Calculated properties

## 3C-SiC in F-43m, Fe on C's site, charge +2, 2 unpaired electrons, Fe relaxed off the site, like an interstitial beside a vacancy
DFT (PBEsol) results
remark: from a small supercell, whose images affect the defect strongly; rough, as it relaxed to another structure than r2SCAN's; that move may be an artifact of one k-point; rough, as its distortion may be an artifact of one k-point; sensitive to a small gap between the defect's levels
longitudinal spring constant between iron and its 7th nearest silicon atom among the neighbors of its relaxed and initial positions: -1.4 eV/Å²